Computed values

Q: What does PBEsol give for Sb substituting for Bi in Au6Sn2Bi in C2/c (1 in 4)?
A: The substitutional energy is 0.1 eV.

Q: What does r2SCAN give for a (101) slab of RhSn₂ in No. 140 (slab thickness = 4.2 Å)?
A: The E_surf is 0.9 J m⁻².

Task: estimate the r2SCAN+D4 result for Ag₆Cu₅Al in No. 38.
Answer: density of states within about 0.4 eV of the Fermi energy 0.299 states/eV per atom

Task: estimate the r2SCAN result for a neutral Znᵢ center in ordered Cd₀.₄Zn₀.₆S₀.₄Se₀.₆ in No. 44 (30-atom supercell).
Answer: greatest distance moved by any host atom 0.351 Å

Q: What does r2SCAN give for Ru substituting for Ga in hexagonal InGaO3 in P63/mmc (1 in 6)?
A: The a-axis length is 3.350 Å, the unit-cell edge length c is 12.05 Å, the average bond length at the dopant site (5 nearest neighbors) is 2.035 Å and the volume change per atom is 1.809 %.

Q: What does TM give for WCrMn₄ in No. 216?
A: The density of states within about 0.4 eV of the Fermi energy is 1.367 states/eV per atom.

Task: estimate the PBEsol result for Zn substituting for Ga (site 2 of 5) in InGa5N5As in Cm (1 in 15) (remark: doubtful).
Answer: substitutional energy 0.3 eV

Task: estimate the r2SCAN result for ordered Zr₀.₅Ti₂.₅Co₂Si₃ in No. 38.
Answer: theoretical density 5.544 g cm⁻³, nearest-neighbor distance averaged over all atoms 2.379 Å, a-axis length 12.33 Å, unit-cell edge length b 3.663 Å, unit-cell edge length c 9.748 Å and mean separation ⟨d⟩ between zirconium and its 15 closest neighbors 2.990 Å

Q: What does r2SCAN+SOC give for ordered Ta₀.₅Nb₀.₅C in No. 2?
A: The density of states within about 0.4 eV of the Fermi energy is 0.330 states/eV per atom.

Q: What does r2SCAN give for In₇N₃P₃As in No. 8?
A: The a-axis length is 12.99 Å, the unit-cell edge length b is 3.913 Å and the unit-cell edge length c is 11.70 Å.

Task: estimate the optB86b-vdW result for a (101̄0) slab of LaPtPdIn in No. 186 (slab thickness = 4.0 Å) (remark: doubtful: it includes the strain energy of another functional's geometry).
Answer: E_surf 1.5 J m⁻²

Q: What does BEEF-vdW give for a 2D form of ZrSn₂PtSe₈ in No. 5 (N = 2 layers) (remark: doubtful)?
A: The electron band mass is 0.88 mₑ.